1. TaLuC$_{2}$ (space group #166): r2SCAN+SOC volume 12.4 Å3/atom
2. Zn$_{2}$PbSrO$_{2}$S$_{2}$ (space group #156): r2SCAN+rVV10 cell parameter a 3.853 Å, length of lattice vector c 11.82 Å, mass per unit volume 5.700 g/cc, mean NN distance 2.143 Å
3. PtSrAs (space group #187): PET-MAD-S 1.6 (machine-learned potential) total-energy difference E − E_P63/mmc -4.63 meV atom⁻¹
4. SnZnCa (space group #186), at 1 GPa: DFT-r2SCAN ΔV/V$_{0}$ -1.878 %
5. AgTe$_{2}$S (space group #8): DFT-PBEsol volume 24.8 Å3/atom
6. Zn$_{2}$CdBeSe$_{4}$ (space group #160), fixed BeCdZn$_{2}$S$_{4}$ cell: DSH+SOC calculated E$_{g}$ (direct) 2.827 eV
7. NiSi2 (space group Fm-3m), +6.75% shear strain between [110] and [001]: GFN1-xTB (tight binding) elastic strain energy 4.226 meV atom⁻¹, stress in shear 0.841 GPa
8. wurtzite ZnSe (space group P63mc), +5.4% shear strain between [11-20] and [1-100]: DFT-HSE06 calculated band gap 2.33 eV; vs measured: unstrained ZnSe (wurtzite, P63mc): band gap 2.83 eV (300 K, direct)
9. HgCd$_{4}$SeTe$_{4}$ (space group #82): PET-MAD-S 1.6 (machine-learned potential) min. optical phonon freq. at Γ (imag. as negative) 32.17 1/cm
10. LiGeNO (space group #160): r2SCANh calculated E$_{g}$ (direct) 3.826 eV
11. ScZrV2Sb2 (space group I4mm): DFT-HSE06 ΔH$_{f}$ -0.65 eV per atom
12. In$_{3}$NPAs (space group #156), at 4 GPa: DFT-r2SCAN cell parameter a 3.934 Å, length of lattice vector c 9.810 Å, mass per unit volume 5.865 g/cc, mean NN distance 2.345 Å, minimum first-shell distance around As 2.529 Å, longest As bond length in the first coordination shell 2.571 Å
13. ZrSi2 (space group P6/mmm): DFT-HSE06 (remark: doubtful: it includes the strain energy of another functional's geometry) total-energy difference E − E_Cmcm 416.2 meV atom⁻¹
14. YZr2NbO8 (space group I-4): DFT-PBEsol ΔH$_{f}$ -3.34 eV per atom
15. Sn$_{2}$La$_{2}$S$_{3}$OCl$_{2}$ (space group #6): DFT-PBEsol mass per unit volume 4.094 g/cc, mean NN distance 2.579 Å, cell parameter a 6.870 Å, cell parameter along the b axis 4.055 Å, length of lattice vector c 10.69 Å, lattice parameter β (conventional cell) 108.0 deg
16. K2Na2SSe (space group P4mm): DFT-r2SCAN average ε$_{∞}$ 3.390, static refractive index n(0) averaged over directions 1.841, refractive index difference n$_{e}$ − n$_{o}$ 0.000
17. Ag2CdSnS4 (space group Pm): DFT (LDA) (remark: without LO-TO splitting) maximum zone-center phonon frequency (no LO-TO splitting) 339 1/cm
18. PtRuO$_{4}$ (space group #65), +1.2% biaxial strain parallel to (001): MS1 volume 10.9 Å3/atom
19. GaInPSb (space group #25): DFT-r2SCAN ΔH$_{f}$ -0.25 eV per atom
20. Zn$_{2}$Ge$_{2}$P$_{3}$As (space group #5): DFT (LDA) reciprocal of the direction-averaged inverse hole effective mass 0.169 mₑ
21. Zr$_{2}$ScGe$_{6}$ (space group #191): DFT-r2SCAN ΔH$_{f}$ -0.16 eV per atom
22. Sn$_{4}$Rh$_{4}$CaSr (space group #65), uniaxial strain ∥ [001]: -1.5%: DFT-r2SCAN volume 22.0 Å3/atom
23. ZnEuSi (space group #194): DFT-PBEsol min. optical phonon freq. at Γ (imag. as negative) 90.13 1/cm
24. ZnBeS$_{2}$ (space group #160), -1.6% biaxial strain parallel to (0001): r2SCAN-L volume 16.5 Å3/atom